Within r²SCAN+rVV10, Ca$_4$As$_2$S in I$\bar{4}$2d is found to have a bulk elastic modulus of 50 GPa.
Within r²SCAN+rVV10, Sn$_4$Pd$_2$Sr in Cmcm is found to have a net magnetization of 0.0 μB per atom.